YBa$_{2}$S$_{3}$ (010) (space group C2/m), d$_{slab}$ = 18.9 Å by r2SCAN meta-GGA -> vacuum work function 2.34 eV
Zr$_{2}$Ge (001) (space group P4/nmm), d$_{slab}$ = 7.7 Å by DFT-LDA -> vacuum work function 3.40 eV
TiMoSi4 (space group C2/m), (001) surface, 21.2 Å film by HSE06 hybrid DFT -> vacuum work function 4.33 eV
SrPdNiZn (space group R3m), (11-20) surface, 8.5 Å film by DFT-LDA -> vacuum work function 3.23 eV
VHf$_{2}$C$_{3}$ (110) (space group I4/mmm), d$_{slab}$ = 4.5 Å by r2SCAN+SOC -> vacuum work function 3.18 eV
BaPdInSn2, (100) film, about 10 Å thick (on the ordered crystal's own axes), with Ga for the outermost In by HSE12s+SOC -> vacuum work function 3.66 eV
FeMnBaP$_{2}$ (100) (space group I$\bar{4}$m2), d$_{slab}$ = 3.8 Å by r2SCAN meta-GGA -> vacuum work function 3.78 eV
Ti2Ni3Cu (space group P-3m1), (11-20) surface, 4.1 Å film by DFT-LDA -> vacuum work function 4.43 eV
Al$_{2}$Co$_{2}$Ti (11$\bar{2}$0) (space group R3m), d$_{slab}$ = 8.2 Å by BLYP -> vacuum work function 3.32 eV
Ag$_{3}$Pt, (010)-oriented film, t$_{film}$ ≈ 8 Å, surface ∥ parent {110}_cubic, outermost Ag → Cu by HSE06 hybrid DFT -> vacuum work function 4.63 eV
IrSc$_{2}$Mg, (110)-oriented film, ≈9-Å-thick layer with the outermost Ir substituted by Ru, indices in the ordered crystal's lattice basis by HISS -> vacuum work function 3.71 eV
FeCa$_{2}$O$_{3}$Br (space group P4/nmm), 2D form, 1-layer by r2SCAN+rVV10 (remark: not the ground state) -> vacuum work function 4.83 eV
NpAu2Si2 (space group I4/mmm), (100) surface, 4.2 Å film by HSE06 hybrid DFT (remark: doubtful) -> vacuum work function 4.27 eV
IrCu (space group C2/m), (100) surface, 10.7 Å film by DFT-LDA -> vacuum work function 5.55 eV
Cu$_{6}$Y$_{2}$Ca (10$\bar{1}$0) (space group P6/mmm), d$_{slab}$ = 12.5 Å by r2SCAN meta-GGA -> vacuum work function 3.69 eV
Mg2PdAu8 (space group C2/m), (001) surface, 12.4 Å film by DFT (PBEsol) -> vacuum work function 4.85 eV
Rh$_{2}$CeB$_{2}$C (100) (space group I4/mmm), d$_{slab}$ = 3.8 Å by r2SCAN meta-GGA -> vacuum work function 4.03 eV
NiSrGe$_{2}$ (001) (space group Cmcm), d$_{slab}$ = 4.2 Å by N12 -> vacuum work function 2.92 eV
In$_{3}$Ni (100) (space group P4$_{2}$/mnm), d$_{slab}$ = 16.9 Å by HSEsol -> vacuum work function 4.30 eV
Cu$_{8}$CaAs$_{4}$ (101) (space group I4/m), d$_{slab}$ = 7.1 Å by r2SCAN+rVV10 -> vacuum work function 4.77 eV
GaScY$_{2}$N$_{4}$ (010) (space group C2/m), d$_{slab}$ = 4.9 Å by HSE06 hybrid DFT (remark: doubtful: the run may have ended in a false, metastable or unconverged electronic or spin state) -> vacuum work function 3.74 eV
Sn$_{2}$VTiS$_{8}$ (space group P2/m), 2D form, 2 ML by TM (remark: doubtful: the cells may differ in a second way, such as a distortion that only some of them made, so their differences needn't come from the stated change) -> vacuum work function 6.02 eV
(010) monoclinic Hf2CoAu surface (space group P2_1/m, #11), thickness t = 4.2 Å by DFT (PBEsol) -> vacuum work function 4.23 eV
YZr4Ru5 (space group P4/mmm), (101) surface, 9.6 Å film by r2SCAN meta-GGA -> vacuum work function 3.51 eV